compound & space group & theory & result & measured \\
\hline
BaZn3Ge & I4mm & r²SCAN & magnetization M 0.0 μB/atom & - \\
Fe6PtGa & Fm-3m & r²SCAN & theoretical density 9.80 g cm⁻³; energy above the convex hull of competing phases 70 meV/atom; E_coh per atom 4.68 eV per atom; total density of states (TDOS) at EF 0.70 per eV per atom & - \\
NaAlF4 & P2/c & r²SCAN & formation enthalpy -3.6 eV per atom & - \\
La2NiCrO6 & P-1 & r²SCAN & calculated direct gap Eg^dir 0.45 eV & - \\
ScTa3S6 & P6322 & r²SCAN & cell volume per atom 19 Å³/atom & - \\
FeCrO3 & R-3 & GGA-PBE & theoretical density 5.17 g cm⁻³; energy above the convex hull of competing phases 11 meV/atom; E_coh per atom 5.30 eV per atom & FeCrO3 (R-3c): density = 5 g/cm³ \\
CaV2O4 & Fddd & r2SCAN+U & formation enthalpy -2.7 eV per atom & - \\
Lu5Os7Ge6 & Amm2 & r²SCAN & cell volume per atom 17 Å³/atom & - \\